Computed values

## hexagonal La2O3 (P-3m1), F on O's site next to Zr on La's site, charge +1, spin 1/2, on the O site with 6 La at a mean 2.73 Å, about C1 symmetry, nucleus: O with 1 Zr at 2.14 Å and 3 La at 2.31 to 2.37 Å, 2.14 Å from the atom with the most spin
DFT-HSE06 results
¹⁷O principal hyperfine coupling constant (smallest in magnitude): -0.42 MHz
oxygen-17 hyperfine interaction tensor eigenvalue with the middle absolute value: -0.56 MHz
¹⁷O HFC principal value Aii (greatest in magnitude): -19.1 MHz
core-polarization contribution to the ¹⁷O isotropic hyperfine coupling constant: 4.68 MHz

## HfZrO4 (Pc), Si on Hf's site next to a vacancy of O, polar orthorhombic phase, Hf and Zr in alternate (001) planes, charge -1, spin 1/2, on the O site with 2 Hf and 1 Zr at a mean 2.11 Å, about C1 symmetry, nucleus: O with 1 Si at 1.73 Å, 1 Hf at 2.09 Å and 1 Zr at 2.28 Å, 1.73 Å from the atom with the most spin
DFT-HSE06 results
¹⁷O principal hyperfine coupling constant (smallest in magnitude): -8.71 MHz
oxygen-17 hyperfine interaction tensor eigenvalue with the middle absolute value: -10.0 MHz
¹⁷O HFC principal value Aii (greatest in magnitude): -25.9 MHz
core-polarization contribution to the ¹⁷O isotropic hyperfine coupling constant: 3.46 MHz

## HfO₂ (Pca2₁, #29), complex of Si substituting for Hf and the O self-interstitial (Si_Hf–Oᵢ), charge -1, spin 1/2, about C1 symmetry, nucleus: O with 1 Si at 1.76 Å, 1 O at 1.98 Å and 2 Hf at 2.13 to 2.26 Å, part of the defect and with the most spin
DFT-HSE06 results
remark: this charge is never the stable one; the electron may be partly the host's own
¹⁷O principal hyperfine coupling constant (smallest in magnitude): 9.03 MHz
oxygen-17 hyperfine interaction tensor eigenvalue with the middle absolute value: 10.5 MHz
¹⁷O HFC principal value Aii (greatest in magnitude): -237 MHz
core-polarization contribution to the ¹⁷O isotropic hyperfine coupling constant: 70.5 MHz

## bixbyite In₂O₃, N substituting for O (N_O), charge +2, spin 1/2, about C1 symmetry, nucleus: O with 4 In at 2.09 to 2.29 Å, 3.23 Å from the atom with the most spin
DFT-HSE06 results
¹⁷O principal hyperfine coupling constant (smallest in magnitude): -2.64 MHz
oxygen-17 hyperfine interaction tensor eigenvalue with the middle absolute value: -2.70 MHz
¹⁷O HFC principal value Aii (greatest in magnitude): -16.3 MHz
core-polarization contribution to the ¹⁷O isotropic hyperfine coupling constant: 3.76 MHz